* gaseous TiBr2, name: titanium dibromide: binary-encounter-Bethe (BEB) theory on G0W0 levels//ωB97X-D3(BJ) (remark: not checked against measurements) peak total electron-impact ionisation cross-section 12.7 Å², position of the maximum in the electron ionisation cross-section 62 eV
* gaseous Ta(NEtMe)3, name: tris(ethylmethylamido)tantalum: binary-encounter-Bethe (BEB) theory on G0W0 levels//ωB97X-D3(BJ) (remark: not checked against measurements) peak total electron-impact ionisation cross-section 43.0 Å², position of the maximum in the electron ionisation cross-section 68 eV
* gaseous Mo(C2H4)(CO)5, name: pentacarbonyl(ethylene)molybdenum: binary-encounter-Bethe (BEB) theory on G0W0 levels//ωB97X-D3(BJ) (remark: not checked against measurements) peak total electron-impact ionisation cross-section 26.8 Å², position of the maximum in the electron ionisation cross-section 82 eV
* gaseous Nb(OEt)5, name: pentaethoxoniobium: binary-encounter-Bethe (BEB) theory on G0W0 levels//ωB97X-D3(BJ) (remark: not checked against measurements) peak total electron-impact ionisation cross-section 44.2 Å², position of the maximum in the electron ionisation cross-section 78 eV
* gaseous Mo(CO)(PF3), name: carbonyl(trifluorophosphine)molybdenum: binary-encounter-Bethe (BEB) theory on G0W0 levels//ωB97X-D3(BJ) (remark: not checked against measurements; a ground state's spin is unsure) peak total electron-impact ionisation cross-section 16.4 Å², position of the maximum in the electron ionisation cross-section 84 eV
* gaseous Hf(OMe)4(NHMe2), name: (dimethylamine)tetramethoxohafnium: binary-encounter-Bethe (BEB) theory on G0W0 levels//ωB97X-D3(BJ) (remark: not checked against measurements) peak total electron-impact ionisation cross-section 33.9 Å², position of the maximum in the electron ionisation cross-section 79 eV
* gaseous HfCl4(NCMe), name: (acetonitrile)tetrachlorohafnium: binary-encounter-Bethe (BEB) theory on G0W0 levels//ωB97X-D3(BJ) (remark: not checked against measurements) peak total electron-impact ionisation cross-section 24.5 Å², position of the maximum in the electron ionisation cross-section 70 eV
* gaseous Ir(CO), name: carbonyliridium: binary-encounter-Bethe (BEB) theory on G0W0 levels//ωB97X-D3(BJ) (remark: not checked against measurements) peak total electron-impact ionisation cross-section 10.6 Å², position of the maximum in the electron ionisation cross-section 73 eV
* gaseous ZnCl(OEt), name: chloro(ethoxo)zinc: binary-encounter-Bethe (BEB) theory on Hartree-Fock orbitals with an ωB97M-V threshold (remark: this method missed its lab check) peak total electron-impact ionisation cross-section 12.2 Å²
* gaseous SnBr, name: tin monobromide: binary-encounter-Bethe (BEB) theory on G0W0 levels//ωB97X-D3(BJ) (remark: this method missed its lab check) peak total electron-impact ionisation cross-section 9.69 Å²
* gaseous ScCp2Br, name: bromobis(cyclopentadienyl)scandium: binary-encounter-Bethe (BEB) theory on G0W0 levels//ωB97X-D3(BJ) (remark: not checked against measurements) peak total electron-impact ionisation cross-section 32.2 Å², position of the maximum in the electron ionisation cross-section 68 eV
* gaseous AlCl2(OSiH3), name: dichloro(siloxo)aluminium: binary-encounter-Bethe (BEB) theory on Hartree-Fock orbitals with an ωB97M-V threshold (remark: this method missed its lab check) peak total electron-impact ionisation cross-section 13.4 Å²
* gaseous RhCl(CO), name: carbonylchlororhodium: binary-encounter-Bethe (BEB) theory on G0W0 levels//ωB97X-D3(BJ) (remark: not checked against measurements; a ground state's spin is unsure) peak total electron-impact ionisation cross-section 12.4 Å², position of the maximum in the electron ionisation cross-section 77 eV
* gaseous Zn(NHMe)2, name: bis(methylamido)zinc: binary-encounter-Bethe (BEB) theory on G0W0 levels//ωB97X-D3(BJ) (remark: this method missed its lab check) peak total electron-impact ionisation cross-section 14.4 Å²
* gaseous Mo(vtms)(CO)5, name: pentacarbonyl(vinyltrimethylsilane)molybdenum: binary-encounter-Bethe (BEB) theory on Hartree-Fock orbitals with an ωB97M-V threshold (remark: not checked against measurements) peak total electron-impact ionisation cross-section 33.6 Å², position of the maximum in the electron ionisation cross-section 82 eV
* gaseous AlMe3(PH3), name: trimethyl(phosphine)aluminium: binary-encounter-Bethe (BEB) theory on G0W0 levels//ωB97X-D3(BJ) (remark: this method missed its lab check) peak total electron-impact ionisation cross-section 18.8 Å²